Calculated properties

## FePdNi4 in P-3m1, 1 + 1 superlattice
EAM (force field) results
elastic constant C44: 51.20 GPa
Poisson's ratio (Hill average): 0.329
longitudinal speed of sound in a polycrystal: 4.979 km/s
transverse speed of sound in a polycrystal: 2.512 km/s
elastic Debye temperature: 367.9 K

## ScAgCdP2 in P3m1
PET-OMat-S (machine-learned potential) results
elastic constant C44: 41.46 GPa
highest zone-centre vibration of the computed cell: 262.2 cm⁻¹
Poisson's ratio (Hill average): 0.288
longitudinal speed of sound in a polycrystal: 4.928 km/s
transverse speed of sound in a polycrystal: 2.688 km/s
elastic Debye temperature: 331.0 K